Task: estimate the PBEsol result for AsHgSbSn [R3m, No. 160].
Answer: mean density of states in a window of roughly ±0.2 eV centred on EF 0.119 states/eV per atom, modulus of rigidity (Hill average) 15.96 GPa, Young's modulus (Voigt–Reuss–Hill average) 42.87 GPa, stiffness matrix element C11 81.44 GPa, stiffness matrix element C12 44.15 GPa and stiffness matrix element C13 22.82 GPa